According to rev-vdW-DF2 on r²SCAN+rVV10 geometries, the reaction S-S + NH3 → S-NH2 + H-S of one molecule with one S-S bond in amorphous GeS₂ network (at one 2.06 Å bond picked as typical, with the attacked S bonded to 2 S, and the leaving S to 1 S and 1 Ge at an angle of 96° to the bond) (remark: not checked against measurements; a learned potential made the glass) has a ΔE(free molecule + empty glass → pre-reaction complex) of -0.46 eV.